First-principles data

intermetallic Ca₂Cu₂Zn (space group C2/c) by r²SCAN -> compression modulus 52 GPa